First-principles data

amorphous InGaZnO_x (In/Ga/Zn molar ratio 2/3/1), O atom (neighbours Ga at 1.82 Å (which has 3 O), Zn at 1.97 Å (4 O), In at 2.26 Å (6 O); 1.74 Å from the defect) at an O vacancy (charge 0; the missing O was bonded to 1 In, 1 Ga and 1 Zn; nearest metals Ga at 1.4 Å, Zn at 2.0 Å, In at 2.0 Å, In at 3.3 Å and Zn at 3.4 Å)
functional: HSE06 on r2SCAN geometries
remark: such values missed their lab check; a learned potential made the glass
C_Q (e²qQ/h) of ¹⁷O: 4.59 MHz
quadrupole asymmetry parameter η: 0.49

a-GaZnO (Ga:Zn = 2:1), O atom (bonded to 2 Ga and 2 Zn at 1.89 to 2.07 Å), sample 1, generated by quenching, no defect introduced
functional: r2SCAN meta-GGA
remark: such values missed their lab check; a learned potential made the glass
C_Q (e²qQ/h) of ¹⁷O: 3.33 MHz
quadrupole asymmetry parameter η: 0.46

amorphous Ga-Zn oxide (Ga:Zn = 5:1), O atom (bonded to 4 Ga; to 3 Ga without the defect; 3.72 Å from the defect) at an O vacancy (charge 0; the missing O was bonded to 3 Ga; nearest metals Ga at 1.5 Å, Ga at 1.6 Å, Ga at 2.2 Å, Ga at 3.4 Å and Ga at 3.7 Å)
functional: HSE06 on r2SCAN geometries
remark: such values missed their lab check; a learned potential made the glass
C_Q (e²qQ/h) of ¹⁷O: 3.22 MHz

In2O3 in the amorphous state, O atom (bonded to 3 In; 3.93 Å from the defect) at interstitial H (charge -1; as H on metal; nearest metals In at 1.9 Å, In at 2.0 Å, In at 2.9 Å, In at 3.0 Å and In at 3.2 Å)
functional: LAK on r2SCAN geometries
remark: such values missed their lab check; a learned potential made the glass; usually not the lowest form at this charge
C_Q (e²qQ/h) of ¹⁷O: 4.76 MHz

amorphous InGaZnO_x (In/Ga/Zn molar ratio 1/3/6), O atom (bonded to 4 Zn; 3.74 Å from the defect) at an O vacancy holding two H (charge +2; as one H on metal and a hydroxyl; the missing O was bonded to 1 Ga and 3 Zn; nearest metals Ga at 1.7 Å, Zn at 2.0 Å, Zn at 2.1 Å, Zn at 2.4 Å and Ga at 3.3 Å)
functional: HSE06 on r2SCAN geometries
remark: such values missed their lab check; a learned potential made the glass; includes a lasting rearrangement of the glass; the sign means little, as η is near 1
C_Q (e²qQ/h) of ¹⁷O: -2.65 MHz

InGaZnO4 in the amorphous state, O atom (bonded to 3 In and 1 Zn; 3.69 Å from the defect) at interstitial H (charge -1; as a hydroxyl; nearest metals Ga at 2.4 Å, Zn at 2.6 Å, In at 2.8 Å, Ga at 3.1 Å and Zn at 3.3 Å)
functional: LAK on r2SCAN geometries
remark: such values missed their lab check; a learned potential made the glass; metals trap two of the electrons, and in HSE06 such forms are almost never as stable as charge +1; includes a lasting rearrangement of the glass
C_Q (e²qQ/h) of ¹⁷O: -1.46 MHz

amorphous In-Ga-Zn oxide (In:Ga:Zn = 3:2:1), O atom (bonded to 2 In and 2 Ga at 1.86 to 2.49 Å), defect-free, quenched sample 1
functional: r2SCAN with semicore states
remark: such values missed their lab check; a learned potential made the glass; the sign means little, as η is near 1
C_Q (e²qQ/h) of ¹⁷O: -3.12 MHz

a-InGaO (In:Ga = 3:1), O atom (bonded to 3 In; 2.88 Å from the defect) at an O vacancy (charge 0; the missing O was bonded to 3 In; nearest metals In at 1.7 Å, In at 2.0 Å, In at 2.1 Å, In at 3.7 Å and In at 3.7 Å)
functional: LAK on r2SCAN geometries
remark: such values missed their lab check; a learned potential made the glass; the structure isn't a minimum in HSE06; it may ionize in a larger cell
C_Q (e²qQ/h) of ¹⁷O: 5.71 MHz

amorphous In-Ga-Zn oxide (In:Ga:Zn = 1:3:2), O atom (bonded to 2 Ga and 1 Zn; 3.19 Å from the defect) at interstitial H (charge -1; as a hydroxyl; nearest metals Zn at 2.4 Å, In at 2.7 Å, Ga at 2.7 Å, Zn at 2.7 Å and In at 2.8 Å)
functional: LAK on r2SCAN geometries
remark: such values missed their lab check; a learned potential made the glass; metals trap two of the electrons, and in HSE06 such forms are almost never as stable as charge +1; includes a lasting rearrangement of the glass; the sign means little, as η is near 1
C_Q (e²qQ/h) of ¹⁷O: -3.62 MHz

a-InGaO (In:Ga = 2:1), O atom (bonded to 2 In and 2 Ga; 3.85 Å from the defect) at interstitial H (charge -1; as H on metal; nearest metals In at 1.8 Å, In at 2.2 Å, Ga at 2.3 Å, In at 2.6 Å and Ga at 3.5 Å)
functional: LAK on r2SCAN geometries
remark: such values missed their lab check; a learned potential made the glass; usually not the lowest form at this charge
C_Q (e²qQ/h) of ¹⁷O: -3.10 MHz

a-InZnO (In:Zn = 1:2), O atom (bonded to 3 In and 1 Zn; to 2 In and 1 Zn without the defect; 2.90 Å from the defect) at an O vacancy (charge 0; the missing O was bonded to 2 In and 2 Zn; nearest metals In at 2.0 Å, Zn at 2.0 Å, Zn at 2.1 Å, In at 2.4 Å and Zn at 3.4 Å)
functional: HSE06 on r2SCAN geometries
remark: such values missed their lab check; a learned potential made the glass; it may ionize in a larger cell
C_Q (e²qQ/h) of ¹⁷O: 3.79 MHz

amorphous Ga-Zn oxide (Ga:Zn = 1:2), O atom (bonded to 1 Ga and 2 Zn at 1.81 to 1.95 Å), defect-free, quenched sample 2
functional: LAK on r2SCAN geometries
remark: such values missed their lab check; a learned potential made the glass
C_Q (e²qQ/h) of ¹⁷O: 4.11 MHz